| compound | symmetry | system | theory | remark | result |
|---|---|---|---|---|---|
| Ge(100)-(2×1) passivated with one I per dimer atom (two per dimer) | - | etch step (*Ge)2(*GeI)GeI + HF(g) → (*Ge)2GeIF + *GeHI (HF breaking the Ge-Ge dimer bond), surface area of 1.28 nm² per cell | rev-vdW-DF2//r2SCAN+rVV10 | not checked against measurements | adsorption energy of the reactant in the initial state, negative when bound -0.19 eV; reaction energy relative to the separated reactants 0.83 eV; reaction energy from the separated reactants to the product, at the best site found 0.60 eV |
| first intermediate formed when aqueous H3PO4 cleaves the Si-N bond of the silicon nitride model cluster SiF3-NHSiH3 | - | 6 further explicit waters, etchant at 1 mol/L, associative path; at this point: adduct | B3LYP-D4/C-PCM | - | d(Si–N) for the bond to the leaving group 1.722 Å; Si-O bond length (entering group) 1.677 Å; angle between the newly formed bond and the leaving-group bond 120 degrees |
| amorphous 2:3:1 indium-gallium-zinc oxide | - | O atom (bonded to 1 In and 2 Ga; 3.64 Å from the defect) at an O vacancy (charge 0; the missing O was bonded to 1 In and 2 Ga; nearest metals Ga at 1.6 Å, Ga at 1.6 Å, In at 2.3 Å, Ga at 3.5 Å and Ga at 3.8 Å) | HSE06 on r2SCAN geometries | such values missed their lab check; a learned potential made the glass | C_Q(¹⁷O) 3.33 MHz |
| WS2 | - | S recoil, 2H form, struck atom bound to 3 tungsten atoms, supercell of 150 atoms at 0 K on the r2SCAN+rVV10 lattice, initial momentum approx. 3° off [000-1] and 128° off the direction toward a bonded neighbour, its line passing 0.2 Å from the W site 4.7 Å further on | r2SCAN molecular dynamics | - | maximum excursion d_max of the primary knock-on atom (PKA) following a recoil of 6.91 eV 1.53 Å; maximum excursion d_max of the primary knock-on atom (PKA) following a recoil of 8.29 eV 1.83 Å; maximum excursion d_max of the primary knock-on atom (PKA) following a recoil of 9.09 eV 2.37 Å; maximum excursion d_max of the primary knock-on atom (PKA) following a recoil of 9.95 eV 2.39 Å |
| amorphous 1:1:4 indium-gallium-zinc oxide | - | In atom (bonded to 5 O at 2.06 to 2.24 Å), defect-free, melt-quenched sample 5 | LAK on r2SCAN geometries | such values missed their lab check, which had only other elements; a learned potential made the glass | ¹¹⁵In NMR quadrupolar coupling parameter C_Q -194 MHz |
| Al- and Cl-doped o-Hf0.5Zr0.5O2 (Pca2₁), Al on 6.25% of cation sites and Cl on 3.12% of anion sites | - | zero stress, single Hf15Zr15Al2O62Cl2 SQS, single domain, axis 1 ∥ long axis, axis 3 ∥ P (fluorite reference) | GGA-PBEsol | not checked against measurements | stiffness matrix element C44 81 GPa; stiffness matrix element C55 62 GPa; stiffness matrix element C66 104 GPa |
| reaction Hf(CH3)2Cp2* → Hf(CH2)(CH3)Cp2* + H* on Hf/N-terminated HfN(100) | - | - | RPBE//rev-vdW-DF2 | an adsorbed state has a lower form, perhaps behind a barrier; the barrier may be too low, as DFT didn't follow the whole path; the reactant is unbound in this method, so this means little | ETS − EIS, with the adsorbed reactant as initial state 1.36 eV |
| tetragonal SrTiO3(001), SrO-ended, hydroxylated and restructured, bearing OH bridged between two Sr as well as lattice OH, with 6.6 HF nm⁻² adsorbed | - | surface area of 1.21 nm² per cell | r2SCAN+rVV10 | a rebuilt layer, which a real surface needn't reach | number of severed backbonds in the slab cell 6 |
| PtAl2 | Fm-3m | C interstitial, most stable configuration, C chemical potential from CH4 (reactant) and H2 (product) | PBEsol on rescaled r2SCAN geometries | not checked against measurements; the lowest interstitial has a host atom off its site, which may take a high barrier to reach; in the undisturbed crystal it would dissolve less, bind to vacancies more strongly and perhaps move faster | E_sol (no ZPE) 3.46 eV; energy of solution corrected for zero-point vibrations using r2SCAN frequencies 2.88 eV |
| otherwise H-covered Si(110) | - | band of the antisymmetric C-H stretch of CH3 bonded to Si (2 modes per cell) at the reacting site after the step SiH3CH3(g) → SiH3* + CH3* (at two bonded surface atoms (bare Si and bare Si)), 1.3 nm² cell | rev-vdW-DF2 | the product may have lower forms | harmonic band position averaged over modes with intensities as weights 3024 cm-1 |
| alpha-CaF2 | - | O dopant on a F site, net magnetization 1 μB (q = +2), 0 μB (q = +1) | HSE | - | generalized coordinate change ΔQ, charge states +2/+1 4.25 amu^½ Å; maximum displacement of any atom between the q = +2 and q = +1 geometries 0.42 Å |
| ordered Mg0.5Zn0.5Se | P-4m2 | Fe dopant on a Mg site, atomically ordered alloy | HSE | this method missed its lab check on levels | emission bandwidth at 300 K for electron capture by a center of charge +1 0.32 eV |